Computed values

PBE+D3(BJ) gives Sb4Se3Te3 (P-1) a cell parameter a of 4.144 Å, a lattice parameter b of 7.133 Å and a cell length c of 10.15 Å.